Computed values

Calculations on TiGeSi (space group C2/c) ((001) biaxial strain, ε = -0.8%) with PBEsol yield an average volume per atom of 14 Å3/atom.

Calculations on TiCoNi₂Al₄ (space group Pm) with PET-OMat-S (machine-learned potential) yield an average volume per atom of 14 Å3/atom.

With PBE+U, we obtain for Cu₂ScAlO₄ (space group C2/m) an average volume per atom of 12 Å3/atom.

With SevenNet-l3i5 (machine-learned potential), we obtain for Ga2InAl2N5 (space group R3m) an average volume per atom of 10 Å3/atom.